RPBE//r²SCAN+rVV10 predicts that the reaction O-HfI3* + H2O → O-HfI2(OH)* + HI (co-reactant's ligand exchange; following O-H* + HfI4 → O-HfI3* + HI; the grafted Hf is bonded to one O and one OH of the surface) on OH-terminated α-cristobalite SiO2(101), 4.9 single SiOH/nm² (1.63 nm² cell) (remark: r2SCAN+rVV10 missed its lab check on barriers) has an energy barrier from a local minimum to a saddle point, largest along the path of 1.10 eV, a TS energy vs. separated reactants of 0.32 eV and a barrier of the reverse reaction, largest rise from a local minimum to a saddle point of 0.29 eV.